Simulation summary

Bis(cyclopentadienyl)ruthenium adsorbed on (101) face of α-cristobalite (SiO2) bearing 4.9 silicon–hydrogen bonds per square nanometer (1.63 nm² cell, gas at 10 Pa) was studied in transition-state theory on optB88-vdW//r²SCAN+rVV10 (remark: not checked against measurements), where its log10 of the equilibrium fractional coverage by the intact molecule at 250 °C, ignoring reactions equals -7.4.

Within transition-state theory on ωB97M-V//r²SCAN+rVV10, HfCl4 adsorbed on a full inhibitor layer of aniline (bound by aniline → aniline*; 0.9 per nm²) on F-terminated amorphous Al2O3 (7.2 F nm⁻²) (1.11 nm² cell, gas at 10 Pa) (remark: not checked against measurements; one patch of a glass that a learned potential made; the slab has a lower form; with estimated vibrations) is found to have a log10 of the equilibrium fractional coverage by the intact molecule at 250 °C, ignoring reactions of -0.2.

Within transition-state theory on r²SCAN+rVV10, bis(cyclopentadienyl)dimethylhafnium adsorbed on a full inhibitor layer of bis(dimethylamino)dimethylsilane (bound by SiMe2(NMe2)2 → SiC6H17N2* + ½ H2; 1.9 per nm²), less one molecule per cell, on clean Ru(0001) (1.57 nm² cell, gas at 10 Pa) (remark: not checked against measurements; with estimated vibrations) is found to have a log10 of the equilibrium fractional coverage by the intact molecule at 250 °C, ignoring reactions of -0.2.

MoCl5 adsorbed on a full inhibitor layer of ethanol (bound by EtOH → C2H5O* + ½ H2; 5.4 per nm²), less one molecule per cell, on clean Co(0001) (1.47 nm² cell, gas at 10 Pa) was studied in transition-state theory on r²SCAN+rVV10 (remark: not checked against measurements; the reference layer relaxed to a lower form; with estimated vibrations), where its log10 of the equilibrium fractional coverage by the intact molecule at 400 °C, ignoring reactions equals 0.0.

Within transition-state theory on optB88-vdW//r²SCAN+rVV10, tetrakis(dimethylamido)hafnium adsorbed on a full inhibitor layer of imidazole (bound by imidazole → C3H3N2* + ½ H2; 6.1 per nm²) on clean W(110) (1.48 nm² cell, gas at 10 Pa) (remark: not checked against measurements; with estimated vibrations) is found to have a log10 of the equilibrium fractional coverage by the intact molecule at 250 °C, ignoring reactions of -7.8.

Within transition-state theory on optB88-vdW//r²SCAN+rVV10, tetrakis(dimethylamido)hafnium adsorbed on a full inhibitor layer of (dimethylamino)trimethylsilane (bound by SiMe3(NMe2) → SiC5H14N* + H*; 2.7 per nm²), less one molecule per cell, on bare CoSi2(111), ending in a Si-Co-Si trilayer (1.10 nm² cell, gas at 10 Pa) (remark: not checked against measurements; with estimated vibrations) is found to have a log10 of the equilibrium fractional coverage by the intact molecule at 250 °C, ignoring reactions of -1.4.

Diethylzinc adsorbed on a full inhibitor layer of butanethiol (bound by BuSH + OH* → C4H9S* + H2O; 3.3 per nm²) on non-crystalline HfO2 with 6.7 surface OH groups per square nanometer (1.19 nm² cell, gas at 10 Pa) was studied in transition-state theory on optB88-vdW//r²SCAN+rVV10 (remark: not checked against measurements; one patch of a glass that a learned potential made; with estimated vibrations), where its log10 of the equilibrium fractional coverage by the intact molecule at 250 °C, ignoring reactions equals -7.4.

Tricarbonyl(trimethylenemethane)ruthenium adsorbed on a full inhibitor layer of HCOOH (bound by HCOOH → CHO2* + ½ H2; 6.7 per nm²) on bare Cu(111) (1.48 nm² cell, gas at 10 Pa) was studied in transition-state theory on optB88-vdW//r²SCAN+rVV10 (remark: not checked against measurements; with estimated vibrations), where its log10 of the equilibrium fractional coverage by the intact molecule at 250 °C, ignoring reactions equals -8.5.

Within transition-state theory on optB88-vdW//r²SCAN+rVV10, dicarbonyl(cyclopentadienyl)(ethyl)ruthenium adsorbed on a full inhibitor layer of aniline (bound by aniline → C6H6N* + ½ H2; 4.5 per nm²), less one molecule per cell, on bare TiN(100) (1.78 nm² cell, gas at 10 Pa) (remark: not checked against measurements; with estimated vibrations) is found to have a log10 of the equilibrium fractional coverage by the intact molecule at 250 °C, ignoring reactions of -4.9.

Bis(cyclopentadienyl)dimethylhafnium adsorbed on clean Mo(110) (1.12 nm² cell, gas at 10 Pa) was studied in transition-state theory on r²SCAN+rVV10 (remark: the adsorbed molecule has a nearly broken bond), where its log10 of the equilibrium fractional coverage by the intact molecule at 250 °C, ignoring reactions equals 0.0.

Mo(C6H6)2 adsorbed on non-crystalline TiO2 with 4.1 surface OH groups per square nanometer (1.46 nm² cell, gas at 10 Pa) was studied in transition-state theory on optB88-vdW//r²SCAN+rVV10 (remark: not checked against measurements; a structure isn't fully relaxed; an electron probably moves on adsorption; one patch of a glass that a learned potential made; the adsorbed molecule is an ion), where its log10 of the equilibrium fractional coverage by the intact molecule at 250 °C, ignoring reactions equals 0.0.

Within transition-state theory on ωB97M-V//r²SCAN+rVV10, (cyclopentadienyl)tris(dimethylamido)hafnium adsorbed on H–Si(110) (every top-layer Si singly H-terminated) (1.25 nm² cell, gas at 10 Pa) (remark: not checked against measurements) is found to have a log10 of the equilibrium fractional coverage by the intact molecule at 250 °C, ignoring reactions of -8.8.

Si(NCO)4 adsorbed on amorphous Si3N4 surface with 4.3 NH2 nm⁻² and 4.3 NH nm⁻² (1.16 nm² cell, gas at 10 Pa) was studied in transition-state theory on rev-vdW-DF2//r²SCAN+rVV10 (remark: not checked against measurements; one patch of a glass that a learned potential made; the slab has a lower form), where its log10 of the equilibrium fractional coverage by the intact molecule at 250 °C, ignoring reactions equals -8.4.

Methoxo(methyl)bis(methylcyclopentadienyl)hafnium adsorbed on amorphous InGaZnO4 with 6.9 OH per nm² (1.16 nm² cell, gas at 10 Pa) was studied in transition-state theory on HSE06-D3(BJ)//r²SCAN+rVV10 (remark: not checked against measurements; one patch of a glass that a learned potential made; the slab has a lower form), where its log10 of the equilibrium fractional coverage by the intact molecule at 250 °C, ignoring reactions equals -3.5.

(1,3-cyclohexadiene)(p-cymene)ruthenium adsorbed on (0001) surface of wurtzite CoO bearing 5.7 bridging OH groups per square nanometre, representing cobalt native oxide (1.40 nm² cell, gas at 10 Pa) was studied in transition-state theory on optB88-vdW//r²SCAN+rVV10 (remark: not checked against measurements; this method nearly closes the oxide's gap), where its log10 of the equilibrium fractional coverage by the intact molecule at 250 °C, ignoring reactions equals -2.9.

Tetrakis(dimethylamido)hafnium adsorbed on a full inhibitor layer of butanal (bound by butanal → C4H7O* + ½ H2; 5.4 per nm²) on bare Pt(111) (1.67 nm² cell, gas at 10 Pa) was studied in transition-state theory on rev-vdW-DF2//r²SCAN+rVV10 (remark: not checked against measurements; the reference layer relaxed to a lower form; with estimated vibrations), where its log10 of the equilibrium fractional coverage by the intact molecule at 250 °C, ignoring reactions equals -11.0.